Simulation summary

## amorphous gallium zinc oxide with an atomic Ga:Zn ratio of 1:1, Zn atom (with a share of the trapped electrons; neighbours O at 1.93, 2.01 and 2.05 Å; nearest metal Ga at 2.50 Å; 2.74 Å from the defect) at interstitial H (charge -1; as a hydroxyl; nearest metals Zn at 2.4 Å, Zn at 2.4 Å, Zn at 2.6 Å, Zn at 2.7 Å and Zn at 3.2 Å)
r2SCAN results
remark: not checked against measurements; a learned potential made the glass; metals trap two of the electrons; includes a lasting rearrangement of the glass; without the cell's charged background, about 0.2 eV higher per unit of positive charge; with the core hole its sign may differ
Zn 1s BE shift (initial state only) vs. mean Zn BE of the defect-free film: 0.12 eV
initial-state Zn 1s core-level shift (CLS) from the same atom's binding energy in the pristine structure: 0.68 eV

## amorphous In-Ga-Zn-O (In:Ga:Zn = 1:3:6), Zn atom (bonded to 4 O; 2.52 Å from the defect) at interstitial H (charge +1; as a hydroxyl; nearest metals Zn at 2.5 Å, Ga at 2.7 Å, In at 2.8 Å, Zn at 3.0 Å and Zn at 3.1 Å)
r2SCAN results
remark: not checked against measurements; a learned potential made the glass; without the cell's charged background, about 0.2 eV higher per unit of positive charge; with the core hole its sign may differ
Zn 1s BE shift (initial state only) vs. mean Zn BE of the defect-free film: -0.05 eV
initial-state Zn 1s core-level shift (CLS) from the same atom's binding energy in the pristine structure: -0.03 eV

## amorphous gallium zinc oxide with an atomic Ga:Zn ratio of 1:2, Zn atom (bonded to 4 O; 2.95 Å from the defect) at interstitial H (charge -1; as a hydroxyl; nearest metals Zn at 2.4 Å, Zn at 2.4 Å, Zn at 2.7 Å, Zn at 2.9 Å and Ga at 3.3 Å)
r2SCAN results
remark: not checked against measurements; a learned potential made the glass; metals trap two of the electrons, and in HSE06 such forms are almost never as stable as charge +1; includes a lasting rearrangement of the glass; without the cell's charged background, about 0.2 eV higher per unit of positive charge; with the core hole its sign may differ
Zn 1s BE shift (initial state only) vs. mean Zn BE of the defect-free film: 0.08 eV
initial-state Zn 1s core-level shift (CLS) from the same atom's binding energy in the pristine structure: 0.04 eV

## amorphous gallium zinc oxide with an atomic Ga:Zn ratio of 1:5, Zn atom (bonded to 4 O and 1 H; to 4 O without the defect; 1.80 Å from the defect) at interstitial H (charge -1; as H on metal; nearest metals Zn at 1.6 Å, Zn at 1.8 Å, Zn at 3.0 Å, Zn at 3.0 Å and Zn at 3.2 Å)
r2SCAN results
remark: not checked against measurements; a learned potential made the glass; usually not the lowest form at this charge; without the cell's charged background, about 0.2 eV higher per unit of positive charge; with the core hole its sign may differ
Zn 1s BE shift (initial state only) vs. mean Zn BE of the defect-free film: -0.04 eV
initial-state Zn 1s core-level shift (CLS) from the same atom's binding energy in the pristine structure: -0.30 eV